Computed values

Q: What does r²SCAN give for In2Ta3Se6 (space group R32)?
A: The 11 component of the elastic stiffness tensor in Voigt notation is 126 GPa, the 12 component of the elastic stiffness tensor in Voigt notation is 30.8 GPa, the 13 component of the elastic stiffness tensor in Voigt notation is 6.3 GPa, the 33 component of the elastic stiffness tensor in Voigt notation is 19.3 GPa, the 44 component of the elastic stiffness tensor in Voigt notation is 13.3 GPa and the 14 component of the elastic stiffness tensor in Voigt notation is 0.2 GPa.

Task: estimate the r²SCAN+rVV10 result for K₂Cu₂UTe₄ (space group C2/m).
Answer: centroid of the occupied U 5f PDOS (E_F = 0) -1.02 eV, n(Te 5s) per atom summed over filled states 1.7, centroid of the occupied Te 5s PDOS (E_F = 0) -11.37 eV, n(Te 5p) per atom summed over filled states 4.7 and centroid of the occupied Te 5p PDOS (E_F = 0) -2.97 eV

Task: estimate the HSE result for CsFeInF₆ (space group C2).
Answer: calculated smallest direct gap 2.97 eV

Q: What does r²SCAN give for Ce2EuS2F4 (space group I4/mmm)?
A: The bare Drude plasma energy is 0.77 eV, the energy of the lowest-lying plasmon is 0.72 eV, the width of the transparency window above the plasmon is 0.00 eV, the solar absorptance of an opaque sample is 86 %, the luminous transmittance T_lum for a 10 nm thin film is 92 % and the absorptive part ε_2 of the interband dielectric function averaged from 800 to 2500 nm is 1.8.